{"compound": "trigonal Ir₅NiCu₄", "space_group": "P3m1", "method": "SevenNet-0 (machine-learned potential)", "elastic constant C44 [GPa]": 50.02, "Poisson's ratio (Hill average)": 0.381, "longitudinal speed of sound in a polycrystal [km/s]": 4.371, "transverse speed of sound in a polycrystal [km/s]": 1.915, "elastic Debye temperature [K]": 271.2}
{"compound": "hexagonal ordered Si₀.₅Sn₀.₅", "space_group": "P6₃mc", "method": "GFN1-xTB (tight binding)", "elastic constant C44 [GPa]": 19.70, "Poisson's ratio (Hill average)": 0.340, "Vickers hardness (empirical estimate) [GPa]": 3.461, "longitudinal speed of sound in a polycrystal [km/s]": 4.613, "transverse speed of sound in a polycrystal [km/s]": 2.273, "elastic Debye temperature [K]": 251.8}
{"compound": "tetragonal Hf₄TaC₅", "space_group": "I4/m", "method": "PET-OMat-S (machine-learned potential)", "elastic constant C44 [GPa]": 161.9, "Poisson's ratio (Hill average)": 0.205, "longitudinal speed of sound in a polycrystal [km/s]": 6.138, "transverse speed of sound in a polycrystal [km/s]": 3.737, "elastic Debye temperature [K]": 533.5}
{"compound": "rhombohedral Cd₂Hg₂STe₃", "space_group": "R3m", "method": "SevenNet-l3i5 (machine-learned potential)", "elastic constant C44 [GPa]": 10.87, "Poisson's ratio (Hill average)": 0.345, "longitudinal speed of sound in a polycrystal [km/s]": 2.835, "transverse speed of sound in a polycrystal [km/s]": 1.379, "elastic Debye temperature [K]": 142.2}
{"compound": "CaIr2In7", "space_group": "I4/mmm", "method": "PET-OMat-S (machine-learned potential)", "elastic constant C44 [GPa]": 22.18, "Poisson's ratio (Hill average)": 0.330, "longitudinal speed of sound in a polycrystal [km/s]": 3.356, "transverse speed of sound in a polycrystal [km/s]": 1.690, "elastic Debye temperature [K]": 196.9}
{"compound": "Pb6CdTe7", "space_group": "I4/mmm", "method": "PET-OMat-S (machine-learned potential)", "elastic constant C44 [GPa]": 9.51, "Poisson's ratio (Hill average)": 0.299, "longitudinal speed of sound in a polycrystal [km/s]": 2.813, "transverse speed of sound in a polycrystal [km/s]": 1.506, "elastic Debye temperature [K]": 153.7}
{"compound": "hexagonal TaNi₇", "space_group": "P-6m2", "method": "MACE-MPA-0 (machine-learned potential)", "elastic constant C44 [GPa]": 64.17, "Poisson's ratio (Hill average)": 0.338, "longitudinal speed of sound in a polycrystal [km/s]": 5.371, "transverse speed of sound in a polycrystal [km/s]": 2.657, "elastic Debye temperature [K]": 391.3}
{"compound": "rhombohedral Ta₇Cr", "space_group": "R-3m", "method": "SevenNet-l3i5 (machine-learned potential)", "elastic constant C44 [GPa]": 31.95, "Poisson's ratio (Hill average)": 0.431, "longitudinal speed of sound in a polycrystal [km/s]": 3.913, "transverse speed of sound in a polycrystal [km/s]": 1.364, "elastic Debye temperature [K]": 177.6}
{"compound": "tetragonal WV₄", "space_group": "I4/m", "method": "MACE-MPA-0 (machine-learned potential)", "elastic constant C44 [GPa]": 36.71, "Poisson's ratio (Hill average)": 0.387, "longitudinal speed of sound in a polycrystal [km/s]": 5.518, "transverse speed of sound in a polycrystal [km/s]": 2.366, "elastic Debye temperature [K]": 330.7}
{"compound": "trigonal Zr₆C", "space_group": "P-31m", "method": "PET-OMAD-S (machine-learned potential)", "elastic constant C44 [GPa]": 38.60, "Poisson's ratio (Hill average)": 0.305, "longitudinal speed of sound in a polycrystal [km/s]": 4.727, "transverse speed of sound in a polycrystal [km/s]": 2.502, "elastic Debye temperature [K]": 305.7}
{"compound": "Fe3Al4", "space_group": "I4/mmm", "method": "SevenNet-l3i5 (machine-learned potential)", "remark": "doubtful: the cell is unstable against strain in DFT", "elastic constant C44 [GPa]": 36.07, "Poisson's ratio (Hill average)": 0.358, "longitudinal speed of sound in a polycrystal [km/s]": 6.037, "transverse speed of sound in a polycrystal [km/s]": 2.837, "elastic Debye temperature [K]": 408.2}
{"compound": "HfFeAs", "space_group": "P-62m", "method": "PET-OMat-S (machine-learned potential)", "remark": "not the ground state", "elastic constant C44 [GPa]": 100.5, "Poisson's ratio (Hill average)": 0.314, "longitudinal speed of sound in a polycrystal [km/s]": 4.688, "transverse speed of sound in a polycrystal [km/s]": 2.439, "elastic Debye temperature [K]": 326.9}
{"compound": "tetragonal HfNbC₂", "space_group": "P4/mmm", "method": "MACE-MPA-0 (machine-learned potential)", "elastic constant C44 [GPa]": 169.3, "Poisson's ratio (Hill average)": 0.231, "longitudinal speed of sound in a polycrystal [km/s]": 7.418, "transverse speed of sound in a polycrystal [km/s]": 4.386, "elastic Debye temperature [K]": 632.3}
{"compound": "tetragonal Ir₂Co₃", "space_group": "I4/mmm", "method": "PET-OMat-S (machine-learned potential)", "elastic constant C44 [GPa]": 177.6, "Poisson's ratio (Hill average)": 0.247, "longitudinal speed of sound in a polycrystal [km/s]": 5.196, "transverse speed of sound in a polycrystal [km/s]": 3.010, "elastic Debye temperature [K]": 429.1}
{"compound": "tetragonal Fe₇Si", "space_group": "I4/mmm", "method": "DFT-r2SCAN", "remark": "doubtful", "elastic constant C44 [GPa]": 107.8, "orbital moment of the most magnetic element [μB]": 0.051, "Poisson's ratio (Hill average)": 0.316, "longitudinal speed of sound in a polycrystal [km/s]": 5.920, "transverse speed of sound in a polycrystal [km/s]": 3.073, "elastic Debye temperature [K]": 453.2}
{"compound": "tetragonal ZnLa₂C₂", "space_group": "I4/mmm", "method": "MACE-MPA-0 (machine-learned potential)", "elastic constant C44 [GPa]": 37.20, "Poisson's ratio (Hill average)": 0.275, "longitudinal speed of sound in a polycrystal [km/s]": 4.568, "transverse speed of sound in a polycrystal [km/s]": 2.545, "elastic Debye temperature [K]": 311.0}